Simulation summary

When a primary N recoil in BN (boron nitride) (hexagonal BN structure, bonded to 3 B, 192-atom cell at 0 K, at r2SCAN+rVV10's lattice, kicked about 3° off [-1010], 3° from pointing at a bonded neighbour, on a line that passes 0.1 Å from the B atom 1.4 Å ahead) is calculated with r2SCAN molecular dynamics, the farthest excursion of the struck atom (after a recoil of 42.8 eV) is 1.03 Å, the farthest excursion of the struck atom (after a recoil of 51.4 eV) is 1.30 Å, the farthest excursion of the struck atom (after a recoil of 61.6 eV) is 1.39 Å, the farthest excursion of the struck atom (after a recoil of 74 eV) is 1.45 Å, the farthest excursion of the struck atom (after a recoil of 81 eV) is 1.53 Å and the farthest excursion of the struck atom (after a recoil of 88.7 eV) is 1.60 Å.